Simulation summary

Task: estimate the PBEsol ΔSCF on r²SCAN geometries result for the V_O–Ca_Al pair in corundum (Al₂O₃) (charge +1, atom: O with 3 Al at 1.82 to 1.90 Å and 1 Ca at 2.49 Å, 2.5 Å from the defect) (remark: such values missed their lab check).
Answer: change in oxygen 1s binding energy from its perfect-crystal value -0.46 eV

Q: What does HSE06 ΔSCF on r²SCAN geometries give for an O atom (of a hydroxyl; neighbours Ga at 1.85 Å (which has 4 O), In at 2.20 Å (6 O); H at 1.003 Å; 1.0 Å from the defect) at interstitial H (charge +1; as a hydroxyl; nearest metals Ga at 2.4 Å, Ga at 2.5 Å, In at 2.6 Å, Ga at 2.9 Å and In at 3.3 Å) in amorphous InGaO_x (In/Ga = 1/2) (remark: a learned potential made the glass; includes a lasting rearrangement of the glass; without the cell's charged background, about 0.2 eV higher per unit of positive charge)?
A: The O 1s core-level shift (CLS) from the mean O binding energy in the pristine film is 0.66 eV.

Q: What does LAK ΔSCF on r²SCAN geometries give for an O atom (of a hydroxyl; neighbours Zn at 2.08 Å (which has 5 O), In at 2.23 Å (6 O), In at 2.28 Å (7 O); H at 0.973 Å; 0.97 Å from the defect) at interstitial H (charge +1; as a hydroxyl; nearest metals Zn at 2.5 Å, In at 2.7 Å, Zn at 2.7 Å, In at 2.8 Å and Ga at 3.1 Å) in amorphous In-Ga-Zn oxide (In:Ga:Zn = 2:3:1) (remark: a learned potential made the glass; includes a lasting rearrangement of the glass; without the cell's charged background, about 0.2 eV higher per unit of positive charge)?
A: The O 1s core-level shift (CLS) from the mean O binding energy in the pristine film is 1.12 eV.

Q: What does PBEsol ΔSCF on r²SCAN+rVV10 geometries give for an O atom (bonded to Ru, and to As and Ga of the surface) of intact adsorbed RuO4 on bare, unpassivated (110) GaAs (adsorbate coverage of 0.74 per nm²) (remark: not checked against measurements; partly dissociated, with a bond stretched by over 18%; a bond of the surface opens; less sure, as electrons probably drifted into a level that the hole pulls down)?
A: The chemical shift ΔEb of the oxygen 1s binding energy relative to oxygen bonded to ruthenium in RuO₄ vapour is -3.43 eV.

Task: estimate the LAK ΔSCF on r²SCAN geometries result for an O atom (neighbours Ga at 1.86 Å (which has 5 O), Ga at 1.90 Å (4 O), Zn at 2.04 Å (4 O), Zn at 2.17 Å (4 O)) in amorphous GaZnO_x (Ga/Zn = 1/5) (no defects, quench #6) (remark: not checked against measurements; a learned potential made the glass).
Answer: O 1s core-level shift (CLS) from the mean O binding energy in the pristine film 0.92 eV

Task: estimate the HSE06 ΔSCF on r²SCAN geometries result for an O atom (neighbours Ga at 1.83 Å (which has 5 O), Ga at 1.92 Å (5 O), Ga at 1.93 Å (5 O); 2.35 Å from the defect) at interstitial H (charge -1; as H on metal; nearest metals Ga at 1.6 Å, Ga at 2.0 Å, Ga at 2.7 Å, Ga at 2.9 Å and Ga at 2.9 Å) in amorphous Ga₂O₃ (remark: not checked against measurements; a learned potential made the glass; usually not the lowest form at this charge; without the cell's charged background, about 0.2 eV higher per unit of positive charge).
Answer: O 1s core-level shift (CLS) from the mean O binding energy in the pristine film -0.76 eV

Q: What does r²SCAN ΔSCF on HSE06 geometries give for an O atom (bonded to 1 H at 0.96 Å and 3 Ga at 1.98 to 2.14 Å; bonded to the added H; 1.3 Å into the β-Ga2O3 from the interface) at interstitial H (charge +1; 0.3 Å into the β-Ga2O3 from the interface) in a stack of amorphous SiO₂ on the (-201) surface of β-Ga₂O₃ (remark: atoms' shifts narrowly missed their lab check; one small model of the interface; a lower structure may be missing)?
A: The O 1s chemical shift relative to the same atom in the absence of the defect is 3.18 eV.

Task: estimate the r²SCAN ΔSCF on HSE06 geometries result for an O atom (bonded to 2 Si at 1.61 to 1.65 Å with an angle of 134°; 3.4 Å from the defect's centre; 1.3 Å into the amorphous SiO2 from the interface) at a Ge dangling bond (backed by two Si and one Ge) (charge -1; 0.7 Å into the Si0.5Ge0.5 from the interface) in a stack of SiO₂/Si₀.₅Ge₀.₅(001) with the substrate at its relaxed lattice constant (remark: atoms' shifts narrowly missed their lab check; one small model of the interface; the alloy is an ordered stand-in).
Answer: oxygen 1s binding energy minus its average over the interior of the amorphous SiO₂ lacking the defect -1.38 eV

Q: What does HSE06 ΔSCF on r²SCAN geometries give for an O atom (neighbours Ga at 1.85 Å (which has 4 O), Zn at 2.01 Å (3 O), Zn at 2.07 Å (5 O), Ga at 2.13 Å (5 O); 2.76 Å from the defect) at an O vacancy (charge 0; the missing O was bonded to 1 Ga and 3 Zn; nearest metals Zn at 1.7 Å, Zn at 1.7 Å, Zn at 1.9 Å, Ga at 2.1 Å and Ga at 3.3 Å) in a-In–Ga–Zn–O with cation ratio In:Ga:Zn = 1:3:6 (remark: not checked against measurements; a learned potential made the glass)?
A: The O 1s core-level shift (CLS) from the mean O binding energy in the pristine film is 0.05 eV.

Q: What does HSE06 ΔSCF on r²SCAN+rVV10 geometries give for an O atom (in Br2HHfO; bonded to H and Hf, and to Hf of the surface) of the adsorbed product of the step O-HfBr3* + H2O → O-HfBr2(OH)* + HBr (earlier: HfBr4 binds at O-H and loses Br as HBr) on monoclinic HfO₂(-111) hydroxylated to 2.3 bridged and 2.3 terminal OH groups/nm² (adsorbate coverage of 0.76 per nm²) (remark: not checked against measurements; the product may have lower forms)?
A: The oxygen 1s core-electron binding energy shift (ΔCEBE) from O bonded to 2 H in gaseous H₂O is -3.14 eV.

Q: What does r²SCAN ΔSCF give for an O atom (of a hydroxyl; neighbours Ga at 1.89 Å (which has 4 O), Zn at 2.02 Å (4 O), Zn at 2.20 Å (5 O); H at 1.007 Å; 1.01 Å from the defect) at interstitial H (charge +1; as a hydroxyl; nearest metals Ga at 2.4 Å, Zn at 2.5 Å, Zn at 2.5 Å, Ga at 2.6 Å and Ga at 2.8 Å) in amorphous GaZnO_x (Ga/Zn = 5/1) (remark: a learned potential made the glass; without the cell's charged background, about 0.2 eV higher per unit of positive charge)?
A: The O 1s core-level shift (CLS) from the mean O binding energy in the pristine film is 1.20 eV.

Q: What does HSE06 ΔSCF give for an O atom (bonded to 2 Si at 1.61 to 1.64 Å with an angle of 159°; 3.1 Å from the defect's centre; 0.7 Å into the amorphous SiO2 from the interface) at a Si dangling bond (backed by two Si and one Ge) (charge 0; spin moment 1 μB; 0.7 Å into the Si0.75Ge0.25 from the interface) in a stack of nitrided SiO₂ on Si₀.₇₅Ge₀.₂₅(110) strained to the Si lattice constant (remark: atoms' shifts narrowly missed their lab check; one small model of the interface; the mean of any spin-split line)?
A: The O 1s chemical shift relative to the same atom in the absence of the defect is -0.01 eV.